DFT results

| Formula | Symmetry | Case | Theory | Calculated bandgap energy [eV] |
|---|---|---|---|---|
| LaPtSn | Pnma, orthorhombic | on the lattice of CePtSn | DFT-PBE | 0.00 |
| ordered NiGe0.25Si0.75 | P2_1, monoclinic | - | DFT-r2SCAN | 0.00 |
| cadmium bromide | - | sheet, +1.5% biaxial strain in its plane | DFT-HSE06 | 4.15 |
| AgK5Te3 | P-62m, hexagonal | - | DFT-PBEsol | 1.19 |